* hydrogenated amorphous silicon, with 10% H (modelled as H12Si108), reaction Si-H + H2O → Si-OH + H2 of one molecule with one Si-H bond, at one 1.49 Å bond picked as typical, with the attacked Si bonded to H at 1.49, H at 1.49, Si at 2.34 and Si at 2.36 Å, and the leaving H to 1 Si: transition-state theory on r2SCAN+rVV10 (remark: not checked against measurements; a learned potential made the glass; some cells of the glass have a lower form; no tunnelling or back reaction) log10 of the reaction rate per bond in s⁻¹ at 400 °C, in equilibrium with the gas at 1 bar -5.3, log10 of the reaction rate per bond in s⁻¹ at 900 °C, in equilibrium with the gas at 1 bar -0.6
* InGaZnO<sub>4</sub> with an amorphous structure, reaction In-O + H2O → In-OH + H-O of one molecule with one In-O bond, at one 2.09 Å bond picked as typical, with the attacked In bonded to 5 O, and the leaving O to 1 Ga, 1 Zn and 1 In at angles of 102° and 137° to the bond: transition-state theory on r2SCAN+rVV10 (remark: not checked against measurements; a learned potential made the glass; other bonds change too; may be several orders of magnitude too high; the search is unsure in glasses with a metal; rough, as the saddle's unstable mode wasn't resolved; the attacked bond doesn't fully break; no tunnelling or back reaction) log10 of the reaction rate per bond in s⁻¹ at 25 °C, in equilibrium with the gas at 1 bar -15.3
* La<sub>2</sub>Si<sub>2</sub>O<sub>7</sub> with an amorphous structure, reaction Si-O + H2O → Si-OH + H-O of one molecule with one Si-O bond, one typical bond, r(Si–O) = 1.64 Å, CN(attacked Si) = 4 O, CN(leaving O) = 1 Si + 2 La, θ at O = 95°, 118° relative to the bond: transition-state theory on r2SCAN+rVV10 (remark: not checked against measurements; a learned potential made the glass; other bonds change too; the search is unsure in glasses with a metal; the highest of 3 saddles; rough, as the saddle's unstable mode wasn't resolved; a higher saddle may lie on the way; no tunnelling or back reaction) log10 of the reaction rate per bond in s⁻¹ at 400 °C, in equilibrium with the gas at 1 bar -4.3, log10 of the reaction rate per bond in s⁻¹ at 900 °C, in equilibrium with the gas at 1 bar -0.3
* phosphosilicate glass with one P to eight Si (modelled as Si32P4O74), reaction P=O + NH3 → P(NH2)-OH of one molecule with one P=O bond, at one 1.46 Å bond picked as typical, with the attacked P bonded to O at 1.46, O at 1.55, O at 1.57 and O at 1.57 Å, and the double bond's O to 1 P: transition-state theory on r2SCAN+rVV10 (remark: not checked against measurements; the glass is a bond-switching model; other bonds change too; may be several orders of magnitude too high; no tunnelling or back reaction) log10 of the reaction rate per bond in s⁻¹ at 25 °C, in equilibrium with the gas at 1 bar -19.2
* HfAl<sub>2</sub>O<sub>5</sub> with an amorphous structure, reaction Al-O + NH3 → Al-NH2 + H-O of one molecule with one Al-O bond, bond selected as typical, Al–O distance 1.85 Å, first shell of 5 O for the attacked Al and 3 Al for the leaving O, Al–O–Al angles involving the bond 100°, 131°: transition-state theory on r2SCAN+rVV10 (remark: not checked against measurements; a learned potential made the glass; other bonds change too; the search is unsure in glasses with a metal; rough, as the saddle's unstable mode wasn't resolved; no tunnelling or back reaction) log10 of the reaction rate per bond in s⁻¹ at 400 °C, in equilibrium with the gas at 1 bar -15.7, log10 of the reaction rate per bond in s⁻¹ at 900 °C, in equilibrium with the gas at 1 bar -7.0
* hydrogenated a-SiCN containing 39 atom % H (Si<sub>36</sub>N<sub>22</sub>C<sub>28</sub>H<sub>54</sub> supercell), reaction Si-N + HBr → Si-Br + H-N of one molecule with one Si-N bond, at one 1.76 Å bond between the attacked Si (bonded to 1 H, 1 N, 2 C) and the leaving N (bonded to 3 Si, at 112° and 128° to the bond), selected for its low transition state: transition-state theory on r2SCAN+rVV10 (remark: not checked against measurements; the glass is a bond-switching model; may be several orders of magnitude too high; rough, as the saddle's unstable mode wasn't resolved; a higher saddle may lie on the way; no tunnelling or back reaction) log10 of the reaction rate per bond in s⁻¹ at 25 °C, in equilibrium with the gas at 1 bar -0.9
* amorphous Hf2Si2O5N2, reaction Si-O + H2O → Si-OH + H-O of one molecule with one Si-O bond, at one 1.64 Å bond picked for a low transition state, with the attacked Si bonded to 3 O and 1 N, and the leaving O to 1 Si and 2 Hf at angles of 90° and 138° to the bond: transition-state theory on r2SCAN+rVV10 (remark: not checked against measurements; a learned potential made the glass; other bonds change too; may be several orders of magnitude too high; the search is unsure in glasses with a metal; the attacked bond doesn't fully break; no tunnelling or back reaction) log10 of the reaction rate per bond in s⁻¹ at 25 °C, in equilibrium with the gas at 1 bar 3.0
* amorphous SiO2, reaction Si-O + NH3 → Si-NH2 + H-O of one molecule with one Si-O bond, at one 1.63 Å bond picked as typical, with the attacked Si bonded to 4 O, and the leaving O to 2 Si at an angle of 126° to the bond: transition-state theory on r2SCAN+rVV10 (remark: not checked against measurements; a learned potential made the glass; other bonds change too; no tunnelling or back reaction) log10 of the reaction rate per bond in s⁻¹ at 400 °C, in equilibrium with the gas at 1 bar -8.5, log10 of the reaction rate per bond in s⁻¹ at 900 °C, in equilibrium with the gas at 1 bar -2.8
* Al<sub>3</sub>O<sub>3</sub>N with an amorphous structure, reaction Al-O + H2O → Al-OH + H-O of one molecule with one Al-O bond, cleavage of one typical 1.72 Å bond between the attacked Al (bonded to 3 O, 1 N) and O (bonded to 3 Al, at 109° and 144° to the cleaved bond): transition-state theory on r2SCAN+rVV10 (remark: not checked against measurements; a learned potential made the glass; other bonds change too; may be several orders of magnitude too high; the search is unsure in glasses with a metal; rough, as the saddle's unstable mode wasn't resolved; the attacked bond doesn't fully break; includes a lasting rearrangement of the glass; no tunnelling or back reaction) log10 of the reaction rate per bond in s⁻¹ at 25 °C, in equilibrium with the gas at 1 bar -20.1
* Al<sub>2</sub>O<sub>3</sub> with an amorphous structure, reaction Al-O + H2S → Al-SH + H-O of one molecule with one Al-O bond, bond selected as typical, Al–O distance 1.82 Å, first shell of 5 O for the attacked Al and 3 Al for the leaving O, Al–O–Al angles involving the bond 118°, 132°: transition-state theory on r2SCAN+rVV10 (remark: not checked against measurements; a learned potential made the glass; other bonds change too; the search is unsure in glasses with a metal; the attacked bond doesn't fully break; includes a lasting rearrangement of the glass; no tunnelling or back reaction) log10 of the reaction rate per bond in s⁻¹ at 400 °C, in equilibrium with the gas at 1 bar -29.8, log10 of the reaction rate per bond in s⁻¹ at 900 °C, in equilibrium with the gas at 1 bar -15.3
* borophosphosilicate glass with three B and two P to 14 Si (modelled as Si28B6P4O75), reaction Si-O + NH3 → Si-NH2 + H-O of one molecule with one Si-O bond, at one 1.61 Å bond picked as typical, with the attacked Si bonded to 4 O, and the leaving O to 2 Si at an angle of 150° to the bond: transition-state theory on r2SCAN+rVV10 (remark: not checked against measurements; the glass is a bond-switching model; other bonds change too; no tunnelling or back reaction) log10 of the reaction rate per bond in s⁻¹ at 400 °C, in equilibrium with the gas at 1 bar -9.2, log10 of the reaction rate per bond in s⁻¹ at 900 °C, in equilibrium with the gas at 1 bar -3.2
* amorphous silicon nitride with 20 at.% incorporated H (SiN:H, simulated as Si<sub>44</sub>N<sub>62</sub>H<sub>26</sub>), reaction Si-N + H2S → Si-SH + H-N of one molecule with one Si-N bond, at one 1.79 Å bond picked for a low transition state, with the attacked Si bonded to 1 H and 3 N, and the leaving N to 1 H and 2 Si at angles of 119° and 126° to the bond: transition-state theory on r2SCAN+rVV10 (remark: not checked against measurements; the glass is a bond-switching model; includes a lasting rearrangement of the glass; no tunnelling or back reaction) log10 of the reaction rate per bond in s⁻¹ at 400 °C, in equilibrium with the gas at 1 bar 1.2, log10 of the reaction rate per bond in s⁻¹ at 900 °C, in equilibrium with the gas at 1 bar 2.9
* HfSiO<sub>4</sub> with an amorphous structure, reaction Hf-O + NH3 → Hf-NH2 + H-O of one molecule with one Hf-O bond, one scissile bond of 1.93 Å selected for a low-lying transition state, with 6 O around the target Hf and 2 Hf around the leaving O, whose other bond is at 144° to it: transition-state theory on r2SCAN+rVV10 (remark: not checked against measurements; a learned potential made the glass; other bonds change too; may be several orders of magnitude too high; the search is unsure in glasses with a metal; the attacked bond doesn't fully break; no tunnelling or back reaction) log10 of the reaction rate per bond in s⁻¹ at 25 °C, in equilibrium with the gas at 1 bar 7.7
* Al<sub>2</sub>SiO<sub>5</sub> with an amorphous structure, reaction Si-O + NH3 → Si-NH2 + H-O of one molecule with one Si-O bond, single representative site, bond length 1.57 Å, bond angle 162° at the leaving O, nearest neighbors 4 O for the attacked Si and 1 Si and 1 Al for the leaving O: transition-state theory on r2SCAN+rVV10 (remark: not checked against measurements; a learned potential made the glass; other bonds change too; the search is unsure in glasses with a metal; the attacked bond doesn't fully break; no tunnelling or back reaction) log10 of the reaction rate per bond in s⁻¹ at 400 °C, in equilibrium with the gas at 1 bar -15.1, log10 of the reaction rate per bond in s⁻¹ at 900 °C, in equilibrium with the gas at 1 bar -4.3